Computed values

At the HSE06 on r2SCAN+rVV10 geometries level, a freestanding Hf0.5Zr0.5O2 membrane with (111) faces and 3 cation layers, derived from the monoclinic P21/c polymorph (interleaved Hf and Zr atomic planes, adsorbate-free) (remark: this method missed its lab check; the k-mesh can miss a band edge) shows an ionisation energy (from the bulk band edge, mean of both faces) of 7.98 eV.
According to one-shot HSE06 on r2SCAN+rVV10 orbitals and geometries, a free-standing (010) film of 6 cation layers cut from polar orthorhombic (Pca21) HfO2 (polar axis c, with 1 × (O added as a peroxide) on each face per 26 Å² cell) (remark: not checked against measurements; the k-mesh can miss a band edge) has an ionisation energy (mean of both faces) of 8.21 eV, an electron affinity (mean of both faces) of 2.40 eV and a calculated band gap (counting any surface states) of 5.8 eV.
According to HSE06 on r2SCAN+rVV10 geometries, a vacuum-separated ZrO2 (101) slab containing 2 cation planes and constructed from the tetragonal structure (space group P42/nmc) (3.6 × 3.6 × 5.2 Å cell setting, bare surfaces, lateral lattice parameters relaxed, areas from the unrelaxed slab) (remark: not checked against measurements; the film left that phase as it relaxed, and what it became depends on the search; the k-mesh can miss a band edge) has an ionisation energy (mean of both faces) of 8.48 eV, an electron affinity (mean of both faces) of 2.77 eV and a calculated band gap (counting any surface states) of 5.7 eV.